Computed values

Q: What does r2SCAN give for ordered Cs<sub>0.75</sub>Rb<sub>0.25</sub>ScS<sub>2</sub> [R3m]?
A: The energy of mixing from CsScS2 and RbScS2 in the R3m structure is 3.791 meV/atom.